| Crystal | System | Functional | Remark | Energy of the transition state less that on the clean surface, both relative to the gas [eV] |
|---|---|---|---|---|
| the reaction (CH3)2NNH2* → N(CH3)2* + NH2* on Mo(110) precovered with 1.7 PhEt per nm² | 1.75 nm² cell, PhEt: ethylbenzene | optB88-vdW//rev-vdW-DF2 | the same calculation in rev-vdW-DF2 missed its lab check on clean surfaces' barriers; the search may have missed a lower arrangement of the layer; the clean surface's cell may differ in width | 0.49 |